Computed values

Crystal; Space group; System; Method; Remark; Result
orthorhombic CsBa3Si4; Pmmn; -; r2SCAN+rVV10; -; "ρ 4.20 g cm⁻³; cohesive energy per atom 3.76 eV per atom; D(E_F) 0.342 per eV per atom"
tetragonal CsY10O10; I4/mmm; -; r2SCAN+rVV10; the magnetic order is undecided; "highest magnetic moment on any atom 0.06 μB; volume magnetization μ_0M 0.01 T; absolute spin polarisation at the Fermi level 0.00 %"
CdAl4As2Se4; C222; -; r2SCAN+rVV10; -; total magnetic moment per atom 0.00 μB per atom
trigonal Ba23HgSb8(BO3)8; P3m1; -; HSEsol; -; total magnetic moment per atom 0.00 μB per atom
Mg2AsN3; Cmc21; -; r²SCAN; -; E_f -0.66 eV per atom
rhombohedral RbBe2Al7V2O18; R-3m; -; r²SCAN; -; mean atomic volume 10.9 A^3/atom
triclinic Ag20Ge10OS20(1-10) surface; P-1; -; r²SCAN; -; E_surf 0.30 J/m²
tetragonal BaGdNi4Si4; P4/mmm; -; r²SCAN; -; bulk modulus B 86 GPa
hexagonal LuNb4O8; P-6m2; -; r²SCAN; -; total magnetic moment per atom 0.00 μB per atom
BaPt2Au3; P6/mmm; -; r²SCAN; -; mean atomic volume 21.0 A^3/atom
tetragonal Li3In3SiTe4Se4; P-4; -; HSE; -; "calculated E_g (direct) 2.78 eV; bandgap calculated with spin–orbit coupling (SOC) 2.51 eV"
monoclinic TaRhTe2; P2/c; -; r²SCAN; -; E_f -0.43 eV per atom
hexagonal Hf3V2Si3; P63/mcm; -; r²SCAN; -; mean E_vac for a set of vacancies 2.74 eV
tetragonal FeNi5Si; P4/mmm; -; r²SCAN; the magnetic order is undecided; total magnetic moment per atom 0.70 μB per atom
tetragonal YBiO; P4/nmm; -; r2SCAN+rVV10; -; bulk modulus B 75 GPa
MnW7O24; P-1; -; r2SCAN+U; -; E_f -2.01 eV per atom
trigonal ScTi5C4N2; P-3m1; -; r²SCAN; -; total magnetic moment per atom 0.00 μB per atom
cubic barium ruthenate; -; -; r²SCAN; -; bulk modulus B 176 GPa
Si15O8N14; Cc; neutral N vacancy; r²SCAN; -; total magnetic moment change ΔM upon vacancy formation 1 μB
Ta4B2C3; P-6m2; -; r²SCAN; -; mean atomic volume 10.6 A^3/atom
Bi12SbO20; I23; -; r2SCAN+rVV10; -; E_f -1.33 eV per atom
SrGaSbO; P63mc; -; r2SCAN+rVV10; -; "elastic shear modulus 31 GPa; Young's modulus E 78 GPa"
triclinic CsMo6S12; P-1; -; r²SCAN; -; bulk modulus B 27 GPa
rhombohedral Ba7Zn2In4Sn6Br2; R3m; -; r2SCAN+rVV10; -; "elongation of the equilibrium morphology 1; flatness of the Wulff construction 5.17; percentage of total facet area from the dominant form in the equilibrium morphology 75 %; weighted surface energy γ̄ (Wulff shape) 0.27 J/m²; ΔE_f (5 nm particle) -0.803 eV per atom"